Computed values

compound; symmetry; case; functional; result
orthorhombic CuGePS; Pca21, No. 29; -; an independent-particle absorption spectrum (r²SCAN+rVV10, shifted to HSE06's gap); "calculated absorption onset relative to the band gap 0.55 eV; optical anisotropy Δn (589 nm) 0.283; refractive index at 589 nm 4.03"
monoclinic NaSbS2; -; gap: HSE06, wavelength: 589, thickness: 500; an independent-particle absorption spectrum (r²SCAN+rVV10, shifted to HSE06's gap); "calculated absorption onset relative to the band gap 0.32 eV; refractive index at 589 nm 3.24; optical anisotropy Δn (589 nm) 0.494"